Calculated properties

| crystal | system | functional | remark | result |
|---|---|---|---|---|
| reaction of [Cu(H2O)4]⁺ with C2H3N in water to give [Cu(C2H3N)(H2O)3]⁺ and H2O | ligand, in any protonation state: acetonitrile | PBE0-D3(BJ)/SMD//B3LYP-D4 with 12 explicit outer waters | the same calculation in ωB97M-V/SMD missed its lab check; the method's mean absolute error on like measurements is 2.2 log units | log10 of the stability constant at 25 °C 6.1 |
| NiF + H⁻ channel of DEA to gaseous NiHF | - | CCSD(T)//ωB97X-D3(BJ) | not checked against measurements | minimum energy thermochemically required for the reaction at 0 K 2.06 eV |
| clean Si(001)-2×1, with its top layer of Ge | reaction In (adatom) + Ge (top layer) → In (top layer) + Ge (adatom) (incorporation of an adatom), 2.36 nm² cell | r²SCAN+rVV10 | - | average In-surface bond length for an adsorbed In atom 2.74 Å; average bond length between In in the topmost layer and the host atoms 2.65 Å |
| nitrogen incorporated in place of oxygen in an amorphous In-Ga-O network (In-to-Ga ratio of 1 to 2) | site mean, E_F set to the CBM, μ values = ½E(N2) and ½E(O2) | HSE06 hybrid DFT | a learned potential made the glass; not checked against measurements, and a related check on crystals missed | formation energy in charge state +1 5.66 eV; formation energy in charge state -1 3.57 eV |
| gaseous YH(NHMe)2 | name: hydridobis(methylamido)yttrium | ωB97M-V//ωB97X-D3(BJ) | - | Y 5s contribution to the orbital occupied by the extra electron at the optimized anion geometry 36 %; Y 4d contribution to the orbital occupied by the extra electron at the optimized anion geometry 19 %; fraction of the relaxed anion's excess-electron orbital outside the occupied free-atom shells 38 %; RMS orbital radius of the additional electron in the relaxed negative ion 2.8 Å |
| gaseous ReCl5 | - | ωB97M-V//PBE0-D3(BJ) | - | spin multiplicity of the ground state 3 |
| amorphous In-Ga-Zn-O (In:Ga:Zn = 2:2:1) | O atom (bonded to 2 In and 1 Zn; 3.06 Å from the defect) at interstitial H (charge +1; as a hydroxyl; nearest metals Ga at 2.4 Å, Zn at 2.6 Å, In at 2.7 Å, Ga at 2.8 Å and In at 2.9 Å) | r2SCAN meta-GGA | not checked against measurements; a learned potential made the glass; without the cell's charged background, about 0.2 eV higher per unit of positive charge; with the core hole its sign may differ | O 1s BE shift (initial state only) vs. mean O BE of the defect-free film -0.11 eV; change in the atom's initial-state O 1s binding energy on introducing the defect -0.04 eV |
| bcc Mo(110) / 29 O atoms per nm² / hcp Ru(0001) junction | bottom-to-top order, 14:15 surface-cell match, maximum strain 1.4%, 11° twist between close-packed rows of successive crystals | r²SCAN + Landauer transport | this method missed its lab check on sharp joins of pure metals; an idealized interface; a lower structure may exist | areal resistance 16.7 fΩ m²; ⟨R⟩ for electrons impinging from the bottom Mo lead 95.1 %; average probability that an electron coming from the upper Ru is reflected 96.6 %; ballistic Landauer conductance per unit area 0.05727 ×10¹⁵ S/m² |